Calculated properties

When an atomically thin sheet of titanium dichloride (TiCl₂) (R3m) (1 layer) is calculated with HSE06+D3(BJ), the computed smallest direct gap is 1.539 eV and the hole mass (harmonic mean over directions) is 0.447 m_e.

When the (110) surface of Mg2ZnN2 (I4/mmm) (6.6 Å film) is calculated with HSE06, the computed smallest direct gap is 2.018 eV.

When a sheet of PdP2S6 (C2) (2 layers) is calculated with HSE06+D3, the computed smallest direct gap is 1.718 eV and the hole mass (harmonic mean over directions) is 0.581 m_e.

When the (11-20) surface plane of LiAuC₂ (lithium gold carbide) (P-6m2) (16.9 Å film) is calculated with HISS+SOC, the computed smallest direct gap is 2.129 eV.

When the (100) surface of Pb3SeTe2 (Pmmn) (4.5 Å film) is calculated with LDA, the computed smallest direct gap is 1.200 eV.

When the In₂GaNSb₂(11-20) surface (P3m1) (6.2 Å film) is calculated with HSE06, the computed smallest direct gap is 0.862 eV.

When CsNa₂F₃ (cesium sodium fluoride) (Immm) is calculated with WC, the computed smallest direct gap is 5.700 eV.

We ran HISS+SOC on the (010) surface plane of AuSnInSe₃ (gold tin indium selenide) (Cmcm) (13.9 Å film) and found that its computed smallest direct gap is 1.895 eV.

When the K₅HBr₄(100) surface (I4/mmm) (9.2 Å film) is calculated with HSE06, the computed smallest direct gap is 4.025 eV.

When the GaAlB₂P₄(010) surface (Cm) (5.2 Å film) is calculated with BEEF-vdW (remark: doubtful: the gap is so narrow that the bands may be crossed or inverted), the computed smallest direct gap is 0.017 eV.

When SrAuP (strontium gold phosphide) (Cmc2₁) is calculated with HSE12s, the computed smallest direct gap is 0.673 eV and the hole mass (harmonic mean over directions) is 0.179 m_e.

We ran HSE06 on the (100) surface plane of Cs₂HgSnTe₄ (cesium mercury tin telluride) (I-42m) (9.0 Å film) and found that its computed smallest direct gap is 2.066 eV.

When PbFAt (P4/nmm) is calculated with rSCAN, the computed smallest direct gap is 1.808 eV.

When the (010) surface plane of BiGaO₃ (bismuth gallium oxide) (Pmc2₁) (5.9 Å film) is calculated with HSE06, the computed smallest direct gap is 3.319 eV.

We ran HSE06+D3 on HfTiS2Se2 (Pm) and found that its computed smallest direct gap is 0.646 eV.

When the (001) surface plane of potassium uranate (K₂UO₄) (I4/mmm) (13.2 Å film) is calculated with HSE06, the computed smallest direct gap is 4.153 eV.

We ran PBEsol on Al₅PAsSb₃ (Imm2) and found that its computed smallest direct gap is 0.894 eV.

We ran WC on the (11-20) surface plane of MgZn₂P₂ (magnesium zinc phosphide) (P-3m1) (5.9 Å film) and found that its computed smallest direct gap is 0.592 eV.

We ran PBEsol on the (11-20) surface of InAl3N2P2 (P3m1) (7.0 Å film) and found that its computed smallest direct gap is 0.914 eV.

We ran HSE06+D3 on a sheet of TiP2S6 (R3) (2 layers) and found that its computed smallest direct gap is 2.370 eV and its hole mass (harmonic mean over directions) is 1.304 m_e.

When the LaTlSeTe(11-20) surface (R3m) (4.5 Å film) is calculated with LDA, the computed smallest direct gap is 2.027 eV.

We ran HSE06 on the (001) surface of GaMoO4F (P4/nmm) (8.0 Å film) and found that its computed smallest direct gap is 4.728 eV.

We ran HISS on the KInGe₂O₆(001) surface (C2/c) (5.4 Å film) and found that its computed smallest direct gap is 3.409 eV.

When the (010) surface plane of yttrium(III) selenide (Y₂Se₃) (C2/c) (6.0 Å film) is calculated with GW (G0W0@PBE), the computed smallest direct gap is 3.852 eV.

When the (100) surface of ScIn4N5 (I4/m) (7.3 Å film) is calculated with HSE06 (remark: doubtful: the cells may differ in a second way, such as a distortion that only some of them made, so their differences needn't come from the stated change), the computed smallest direct gap is 1.153 eV.

When the (101) surface of Ca3Al2O6 (I4/mmm) (10.8 Å film) is calculated with HSE06, the computed smallest direct gap is 4.931 eV.

When the (11-20) surface plane of MgCd₂HgTe₄ (magnesium cadmium mercury telluride) (R3m) (4.6 Å film) is calculated with r2SCAN, the computed smallest direct gap is 2.296 eV.

When the SrRhO₆At(11-20) surface (P312) (5.4 Å film) is calculated with HSE03, the computed smallest direct gap is 2.163 eV.

We ran HISS on the Rb₂PdF₃Br(110) surface (Amm2) (5.4 Å film) (remark: doubtful: the cells may differ in a second way, such as a distortion that only some of them made, so their differences needn't come from the stated change) and found that its computed smallest direct gap is 4.159 eV.

We ran HSE06 on SrSnS₂ (strontium tin sulfide) (P2₁/m) and found that its computed smallest direct gap is 0.915 eV.

We ran HSE06 on a thin film exposing the (110) face of CsSnS₃ (cesium tin sulfide) (about 7 Å thick, with O for the outermost S) and found that its computed smallest direct gap is 3.146 eV.

When the (110) surface plane of copper antimony disulfide (CuSbS₂) (C2/c) (4.9 Å film) is calculated with HSE06, the computed smallest direct gap is 1.384 eV. When bulk CuSbS2 (phase not stated) is measured, the smallest direct gap is 1.69 eV (4 K, optical absorption).